Calculated properties

cubic AlRuSc2 (space group Fm-3m, #225) was studied in HSE06, where its formation energy from the elements equals -0.65 eV atom⁻¹.